Simulation summary

At the r2SCAN meta-GGA level, an O atom (bonded to 1 Ga and 2 Zn; to 1 In, 1 Ga and 2 Zn without the defect; 2.90 Å from the defect) at an O vacancy (charge +2; the missing O was bonded to 1 Ga and 2 Zn; nearest metals Zn at 2.2 Å, Ga at 2.5 Å, Zn at 2.8 Å, Ga at 3.1 Å and Ga at 3.5 Å) in InGaZnO4 with an amorphous structure (remark: not checked against measurements; a learned potential made the glass; without the cell's charged background, about 0.2 eV higher per unit of positive charge; with the core hole its sign may differ) shows an initial-state O 1s core-level binding energy shift relative to the O average in the defect-free film of -0.23 eV and an initial-state ΔBE(O 1s) vs. the same atom without the defect of -0.30 eV.

According to rev-vdW-DF2 on r2SCAN+rVV10 geometries, the reaction Si-O + NH3 → Si-NH2 + H-O of one molecule with one Si-O bond in amorphous-phase SiO2 (lowest found in a search over such bonds) (remark: the same calculation in r2SCAN+rVV10 missed its lab check on reaction energies; a learned potential made the glass) has an energy of the product minus that of the free molecule plus the empty glass of -0.21 eV.